## KHSeO₃ (space group P-1, no. 2), (001)-oriented surface, 11.7 Å film
HISS results
ionization potential (IP): 6.77 eV

## Al₂BP₃, (100) slab, about 7 Å thick (on the ordered crystal's own axes), with Sb for the outermost P
TASK results
ionization potential (IP): 5.08 eV

## GaInTe₃ (space group C2, no. 5), (100)-oriented surface, 19.1 Å film
DFT-PBEsol results
remark: doubtful: the cell's symmetry or starting geometry may have kept it from a lower structure
ionization potential (IP): 5.12 eV

## HfCu₂BaSe₄ (space group I222, no. 23), (001)-oriented surface, 4.2 Å film
hybrid DFT (HSE06) results
ionization potential (IP): 5.97 eV

## Zn₃Be₂Se₅ (space group R3m, no. 160), (11-20)-oriented surface, 7.7 Å film
DFT (LDA) results
ionization potential (IP): 6.03 eV

## Sc2Ag2SnS6 (space group C2/m), (010) surface, 5.6 Å film
DFT-PBEsol results
ionization potential (IP): 4.88 eV

## BiSF (space group P3m1), sheet, 2 layers
HSE06+D3 results
remark: doubtful
ionization potential (IP): 7.59 eV

## Sr2SnI6 (space group C2/m), sheet, 1 layer
HISS+SOC results
ionization potential (IP): 6.77 eV

## pseudobrookite TiSc₂O₅, (001)-oriented surface, 5.0 Å film
HSE03 results
ionization potential (IP): 5.75 eV

## ordered GaP₀.₅Sb₀.₅ (space group P3m1, no. 156), (11-20)-oriented surface, 10.2 Å film
DFT (LDA) results
ionization potential (IP): 5.01 eV

## ordered In₀.₂₅Al₀.₇₅P (space group Cm, no. 8), (010)-oriented surface, 3.9 Å film
DFT-PBEsol results
ionization potential (IP): 5.90 eV

## HgAg₂SiSe₃Te (space group Cm, no. 8), (010)-oriented surface, 8.3 Å film
vdW-DF2 results
ionization potential (IP): 5.81 eV

## ordered Mg₀.₅Cd₀.₅S (space group R3m, no. 160), (11-20)-oriented surface, 10.2 Å film
DFT (r2SCAN) results
ionization potential (IP): 6.31 eV

## α-V₂O₅, (100)-oriented surface, 7.1 Å film
SG4 results
ionization potential (IP): 7.52 eV

## ordered HgS₀.₆Se₀.₄ (space group C2, no. 5), (100)-oriented surface, 9.5 Å film
DFT-PBEsol results
ionization potential (IP): 5.67 eV

## ordered Hg₀.₂Zn₀.₈S₀.₆Se₀.₄ (space group Imm2, no. 44), (100)-oriented surface, 3.9 Å film
DFT-PBEsol results
ionization potential (IP): 5.69 eV

## Ga₂InAs₂Sb (space group I-4m2, no. 119), (100)-oriented surface, 10.5 Å film
DFT (LDA) results
ionization potential (IP): 4.70 eV

## AlB₂P₂As (space group C2, no. 5), (100)-oriented surface, 10.3 Å film
DFT-PBEsol results
ionization potential (IP): 4.86 eV

## ZnBeS₂ (space group Pmn2₁, no. 31), (110)-oriented surface, 9.7 Å film
HSE12s results
ionization potential (IP): 6.21 eV

## Sc₂GeTe (space group R3m, no. 160), (11-20)-oriented surface, 4.0 Å film
DFT (r2SCAN) results
ionization potential (IP): 4.14 eV

## K2NiF4-type Ca2SiO4 (space group I4/mmm), (001) surface, 11.6 Å film
DFT (r2SCAN) results
ionization potential (IP): 4.15 eV

## IrRb₄O₄ (space group I4/m, no. 87), (100)-oriented surface, 12.2 Å film
hybrid DFT (HSE06) results
remark: not the ground state
ionization potential (IP): 2.13 eV

## AlLiP₂S₆ (space group C2/c, no. 15), isolated sheet, 2 layers
r2SCAN+D3(BJ) results
ionization potential (IP): 6.69 eV

## SnTi₂O₆ (space group P-31m, no. 162), (11-20)-oriented surface, 10.0 Å film
DFT-PBEsol results
ionization potential (IP): 7.50 eV

## Zn₂SiO₄ (space group I-42m, no. 121), (101)-oriented surface, 4.0 Å film
DFT (LDA) results
ionization potential (IP): 7.17 eV

## TlNO2 (space group P3121), (10-10) surface, 15.9 Å film
MS1 results
remark: doubtful: the cells may differ in a second way, such as a distortion that only some of them made, so their differences needn't come from the stated change
ionization potential (IP): 5.40 eV

## PtCs₂F₆ (space group P-3m1, no. 164), (11-20)-oriented surface, 12.4 Å film
TM results
ionization potential (IP): 5.93 eV

## Th2N2S (space group P-3m1), (11-20) surface, 15.9 Å film
HISS+SOC results
ionization potential (IP): 4.31 eV

## At₂Br, isolated sheet
hybrid DFT (HSE06) results
ionization potential (IP): 6.71 eV

## wolframite-type WMgO₄, (001)-oriented surface, 7.4 Å film
PBE0@PBE results
ionization potential (IP): 8.51 eV

## Ba₂SiO₄ (space group P2₁/m, no. 11), (010)-oriented surface, 5.7 Å film
DFT (r2SCAN) results
ionization potential (IP): 4.51 eV

## ZnSiO₃ (space group Pnma, no. 62), (100)-oriented surface, 9.8 Å film
DFT-PBEsol results
ionization potential (IP): 6.45 eV